Simulation summary

Co substituting for Si at the coincidence interface of B20 CoSi(001) with Ti(0001) (one antisite atom per 1.15 nm², matched at 6:15 surface cells, rotated by 0°, Ti strained by 3.4% and -0.5%) was studied in RPBE (remark: the same calculation in r2SCAN missed its lab check; an idealized interface, with no sites tried inside the Ti; the partner has distorted; a lower structure may exist; the interface was relaxed in a higher electronic state; the conductor would break within itself first), where its change in work of separation per antisite atom (Rice–Wang), antisite on the Ti fracture surface, negative for embrittlement equals 1.14 eV. Al at a Ni site of the [-111] Σ7 (321) symmetric tilt grain boundary in NiAl with the CsCl structure (one antisite atom per 0.92 nm²) was studied in GGA-PBEsol (remark: not checked against measurements), where its segregation energy at the free surface minus that at the interface per antisite atom (both negative if bound), for the most stable site on either fracture surface equals -0.49 eV.